Computed values

Compound & Case & Functional & d(In–Cl) for the bond broken by the reaction [angstrom] & In-Cl Mayer bond order (bond broken by the reaction) & r_In–Ge (bond formed during the reaction) [angstrom] & MBO(In–Ge) for the bond formed during the reaction & r_Ge–Cl (bond formed during the reaction) [angstrom] & MBO(Ge–Cl) for the bond formed during the reaction \\
\hline
intermediate complex on the reactant side of the transition state for the gas-phase insertion InCl3 + GeH2 → In(GeH2Cl)Cl2 & singlet state & ωB97X-D3(BJ) & 2.47 & 0.55 & 2.96 & 0.28 & 2.44 & 0.58 \\